crystal; symmetry; system; theory; distance from the Co atom to its nearest neighbour, C (charge +1) [Å]; displacement of the Co atom from the lattice site (charge +1) [Å]; distance from the Co atom to its nearest neighbour, C (charge 0) [Å]; displacement of the Co atom from the lattice site (charge 0) [Å]; distance from the Co atom to its nearest neighbour, C (charge -1) [Å]; displacement of the Co atom from the lattice site (charge -1) [Å]
4H-SiC; P63mc; Co on Si's site, on the 2b site with 4 C neighbours at a mean 1.89 Å; HSE06 hybrid DFT; 1.86; 0.02; 1.92; 0.03; 1.98; 0.00